product-side complex on the gas-phase ligand-exchange pathway from MoOF4 + TiCl4 to MoOClF3 + TiCl3F, singlet by ωB97X-D3(BJ) -> r(Ti–F) for the bond made in the reaction 1.84 angstrom, Mayer bond order of the Ti–F bond formed in the reaction 0.63